Compound	Symmetry	Theory	Remark	Result	measured
zinc-blende Si0.5Ge0.5	-	GFN1-xTB (tight binding)	-	Voigt–Reuss–Hill shear modulus 39.01 GPa; Young's modulus E in the Hill approximation 100.0 GPa; E − E(P-3m1) -1.26 meV atom⁻¹	-
GaTaC2	P63mc	PET-OMAD-S (machine-learned potential)	-	Voigt–Reuss–Hill shear modulus 59.50 GPa; Young's modulus E in the Hill approximation 159.4 GPa; c11 279.4 GPa; c12 143.5 GPa; c13 99.38 GPa; c33 252.3 GPa	-
ordered AlP0.6As0.4	I-4m2	GFN1-xTB (tight binding)	-	Voigt–Reuss–Hill shear modulus 34.37 GPa; Young's modulus E in the Hill approximation 88.42 GPa; c11 122.8 GPa; c12 30.64 GPa; c13 53.84 GPa; c33 97.83 GPa	-
CdSnO3 (cadmium metastannate)	R32	MACE-MPA-0 (machine-learned potential)	-	Voigt–Reuss–Hill shear modulus 47.31 GPa; Young's modulus E in the Hill approximation 127.4 GPa; c11 225.1 GPa; c12 132.7 GPa; c13 90.13 GPa; c33 186.4 GPa	-
SbBiSe2Te	R3m	DFT-LDA	-	Voigt–Reuss–Hill shear modulus 28.75 GPa; Young's modulus E in the Hill approximation 72.14 GPa; c11 96.93 GPa; c12 26.35 GPa; c13 34.73 GPa; c33 62.07 GPa	-
CrMoCSi	R3m	SevenNet-l3i5 (machine-learned potential)	-	Voigt–Reuss–Hill shear modulus 45.41 GPa; Young's modulus E in the Hill approximation 126.4 GPa; c11 233.2 GPa; c12 154.3 GPa; c13 170.3 GPa; c33 340.7 GPa	-
MgCoF4	Cmmm	PET-OMat-S (machine-learned potential)	-	Voigt–Reuss–Hill shear modulus 34.85 GPa; Young's modulus E in the Hill approximation 93.24 GPa	-
Pd (palladium)	-	EAM (force field)	-	Voigt–Reuss–Hill shear modulus 49.37 GPa; Young's modulus E in the Hill approximation 136.6 GPa; c11 232.7 GPa; c12 175.7 GPa; c44 71.28 GPa	shear modulus 44.1 GPa (polycrystal, 293 K), Young's modulus 121 GPa, C11 227 GPa (fcc, 300 K), C12 177.1 GPa (single crystal, 293 K, ultrasonic), C44 71.7 GPa (fcc, 298 K)
Cu2InScO4	P-3m1	MACE-MPA-0 (machine-learned potential)	-	Voigt–Reuss–Hill shear modulus 36.15 GPa; Young's modulus E in the Hill approximation 98.78 GPa; c11 175.5 GPa; c12 71.13 GPa; c13 86.02 GPa; c33 316.2 GPa	-
B2NP	P-6m2	SevenNet-l3i5+D3(BJ) (machine-learned potential)	doubtful: it relaxed to a cell whose proportions differ from the given one's by over 8%	Voigt–Reuss–Hill shear modulus 25.47 GPa; Young's modulus E in the Hill approximation 69.92 GPa; c11 339.8 GPa; c12 265.6 GPa; c13 -7.49 GPa; c33 55.93 GPa	-
ScAlO3 (scandium aluminate)	R32	GGA-PBE	-	Voigt–Reuss–Hill shear modulus 100.3 GPa; Young's modulus E in the Hill approximation 257.5 GPa; c11 357.9 GPa; c12 151.1 GPa; c13 116.5 GPa	ScAlO3 (perovskite, Pnma): shear modulus 140 GPa (isotropic aggregate)
α-AuTi3	Pm-3m	PET-OMAD-S (machine-learned potential)	-	Voigt–Reuss–Hill shear modulus 20.97 GPa; Young's modulus E in the Hill approximation 59.70 GPa; c11 142.9 GPa; c12 123.2 GPa; c44 34.60 GPa	-
Co2PtCu	Cm	EAM (force field)	-	Voigt–Reuss–Hill shear modulus 54.80 GPa; Young's modulus E in the Hill approximation 149.4 GPa; ν (Hill average) 0.363; polycrystalline longitudinal sound velocity 4.398 km/s; isotropic aggregate VS 2.040 km/s; θD from elastic constants 299.9 K	-
TaTiIr2	P4/mmm	MACE-MPA-0 (machine-learned potential)	-	Voigt–Reuss–Hill shear modulus 93.21 GPa; Young's modulus E in the Hill approximation 250.5 GPa; c11 409.8 GPa; c12 171.5 GPa; c13 206.0 GPa; c33 423.2 GPa	-
hexagonal gallium(III) phosphide	-	GFN1-xTB (tight binding)	-	Voigt–Reuss–Hill shear modulus 37.84 GPa; Young's modulus E in the Hill approximation 96.01 GPa; c11 124.2 GPa; c12 48.29 GPa; c13 32.79 GPa; c33 146.5 GPa	GaP (F-43m): shear modulus 56.5 GPa, Young's modulus 140 GPa
FePt2Au	P4/mmm	MACE-MPA-0 (machine-learned potential)	not the ground state	Voigt–Reuss–Hill shear modulus 69.61 GPa; Young's modulus E in the Hill approximation 187.3 GPa; c11 262.8 GPa; c12 169.4 GPa; c13 169.1 GPa; c33 281.6 GPa	-